Calculated properties

At the PBEsol level, the Ni_Si defect in tantalum disilicide (P3112) (1 in 18) shows a substitutional energy of 0.78 eV.